{"formula": "HgCd4Te5", "sg": "Imm2", "xc": "DFT (PBEsol)", "CBM effective mass [m0]": 0.03}
{"formula": "Ti2Si3C5", "sg": "R3m", "case": "+2.4% biaxial strain in the (0001) plane", "xc": "DFT (r2SCAN)", "remark": "doubtful", "CBM effective mass [m0]": 0.78}
{"formula": "GeSi4", "sg": "R3m", "case": "+3% uniaxial strain along [11-20], other dimensions held", "xc": "DFT (PBEsol)", "remark": "doubtful: the gap is so narrow that the bands may be inverted", "CBM effective mass [m0]": 0.29}
{"formula": "InSe", "case": "nanosheet, -1.5% biaxial strain in its plane", "xc": "DFT (PBEsol)", "CBM effective mass [m0]": 0.18}
{"formula": "Pb3HfTi2O9", "sg": "Cmmm", "case": "at 4 GPa", "xc": "DFT (r2SCAN)", "remark": "doubtful", "CBM effective mass [m0]": 0.77}
{"formula": "wurtzite CdTe", "sg": "P63mc", "xc": "DFT (r2SCAN)", "CBM effective mass [m0]": 0.09, "measured": "CdTe (zincblende, F-43m): electron mass = 0.1 m_e"}
{"formula": "Nb4Li2O11", "sg": "C2/m", "case": "at 6 GPa", "xc": "rev-vdW-DF2", "remark": "doubtful", "CBM effective mass [m0]": 1.16}
{"formula": "Zn4SeTe3", "sg": "P3m1", "xc": "RPBE", "CBM effective mass [m0]": 0.08}
{"formula": "SnHfSr3O7", "sg": "I4mm", "case": "+2.25% biaxial strain in the (001) plane, other dimensions held", "xc": "revPBE", "CBM effective mass [m0]": 0.47}
{"formula": "α-quartz SiO2", "sg": "P3_221", "case": "at 8 GPa", "xc": "DFT (PBEsol)", "CBM effective mass [m0]": 0.47, "measured": "SiO2 (amorphous): electron mass = 0.5 m_e (film, tunnelling effective mass, thermally grown thin oxide, Fowler-Nordheim tunnelling)"}
{"formula": "Ga4Se3S", "sg": "Pm", "xc": "DFT (LDA)", "remark": "doubtful", "CBM effective mass [m0]": 0.13}
{"formula": "α-Si3N4", "sg": "P31c", "xc": "DFT (PBE)", "CBM effective mass [m0]": 0.71, "measured": "Si3N4 (amorphous): electron mass = 0.5 m_e (film, approximate value)"}